When Ta2WCo5Ni4 (Pmm2, orthorhombic) is calculated with PBEsol, the density is 12.85 g/cm³, the mean distance to the nearest neighbour is 2.488 Å, the lattice constant a is 3.556 Å, the lattice constant b is 3.656 Å, the lattice constant c is 10.68 Å and the mean distance from the Ta site to its 12 nearest neighbours is 2.554 Å.

When NiTaF6 (C2/m, monoclinic) is calculated with r²SCAN+rVV10, the density is 5.493 g/cm³, the mean distance to the nearest neighbour is 1.930 Å, the lattice constant a is 8.124 Å, the lattice constant b is 5.626 Å, the lattice constant c is 5.076 Å and the β of the conventional cell is 112.9 °.

We ran r2SCAN on IrCu3Al3 (R3m, rhombohedral) and found that its density is 8.199 g/cm³, its mean distance to the nearest neighbour is 2.571 Å, its lattice constant a is 2.765 Å, its lattice constant c is 42.57 Å and its mean distance from the Ir site to its 12 nearest neighbours is 2.681 Å.

We ran PBEsol on CsCl-type AlY and found that its density is 4.250 g/cm³, its mean distance to the nearest neighbour is 3.087 Å, its lattice constant a is 3.564 Å and its mean distance from the Al site to its 8 nearest neighbours is 3.087 Å. Measurements on it find a = 3.754 Å (CsCl type, 298 K). Measurements on AlY (Cmcm) find a density of 3.921 g/cm³ (X-ray density).

When Fe2Co2Al3Si (P4mm, tetragonal) is calculated with PBEsol, the density is 6.362 g/cm³, the mean distance to the nearest neighbour is 2.401 Å, the lattice constant a is 2.803 Å and the lattice constant c is 22.50 Å.

When CoNiS3 (R-3) is calculated with r2SCAN, the density is 4.950 g/cm³, the mean distance to the nearest neighbour is 2.238 Å, the lattice constant a is 5.720 Å, the lattice constant c is 15.19 Å and the mean distance from the S site to its 4 nearest neighbours is 2.271 Å.

We ran r2SCAN on SrTaH7 (P21/m, monoclinic) and found that its density is 5.139 g/cm³, its mean distance to the nearest neighbour is 1.880 Å, its lattice constant a is 3.781 Å, its lattice constant b is 6.887 Å, its lattice constant c is 6.872 Å and its β of the conventional cell is 95.60 °.

When CrCo5 (P-62m, hexagonal) is calculated with r2SCAN (remark: doubtful), the density is 8.743 g/cm³, the mean distance to the nearest neighbour is 2.463 Å, the lattice constant a is 4.363 Å, the lattice constant c is 3.994 Å and the mean distance from the Co site to its 12 nearest neighbours is 2.492 Å.

When BaAuZn2Si (I4mm, tetragonal) is calculated with r2SCAN, the density is 7.660 g/cm³, the mean distance to the nearest neighbour is 2.745 Å, the lattice constant a is 4.417 Å, the lattice constant c is 10.96 Å and the mean distance from the Si site to its 5 nearest neighbours is 2.583 Å.

When NiAg7 (I4/mmm, tetragonal) is calculated with r2SCAN, the density is 10.31 g/cm³, the mean distance to the nearest neighbour is 2.802 Å, the lattice constant a is 4.049 Å, the lattice constant c is 15.99 Å and the mean distance from the Ag site to its 12 nearest neighbours is 2.857 Å.

When Co2AlInO8 (P-1, triclinic) is calculated with r2SCAN, the density is 5.513 g/cm³, the mean distance to the nearest neighbour is 1.863 Å, the lattice constant a is 4.555 Å, the lattice constant b is 5.177 Å, the lattice constant c is 5.285 Å and the mean distance from the Co site to its 6 nearest neighbours is 1.854 Å.

We ran r²SCAN+D3(BJ) on NbSn2S3Te2Se (Cm, monoclinic) and found that its density is 5.172 g/cm³, its mean distance to the nearest neighbour is 2.600 Å, its lattice constant a is 13.64 Å, its lattice constant b is 3.577 Å, its lattice constant c is 10.78 Å and its β of the conventional cell is 111.7 °.

When MoGeO2 (P3m1, trigonal) is calculated with r²SCAN+rVV10, the density is 6.910 g/cm³, the mean distance to the nearest neighbour is 2.020 Å, the lattice constant a is 2.799 Å, the lattice constant c is 7.105 Å and the mean distance from the Ge site to its first shell of neighbours is 1.968 Å.

We ran r2SCAN on Ta6CuAu (P4/mmm) and found that its density is 16.27 g/cm³, its mean distance to the nearest neighbour is 2.804 Å, its lattice constant a is 3.339 Å, its lattice constant c is 24.65 Å and its mean distance from the Cu site to its 14 nearest neighbours is 2.965 Å.

When Zr2PtNiSi4 (Cmc21, orthorhombic) (Cmc21 atomic arrangement with 100% mixed pairs) is calculated with r2SCAN, the density is 7.175 g/cm³, the mean distance to the nearest neighbour is 2.494 Å, the lattice constant a is 6.103 Å, the lattice constant b is 13.80 Å and the lattice constant c is 6.032 Å.

When MgMn4Se2Te3 (I-4m2, tetragonal) (spins antiparallel between neighbouring (100) planes) is calculated with r2SCAN, the density is 4.468 g/cm³ and the mean distance to the nearest neighbour is 2.631 Å.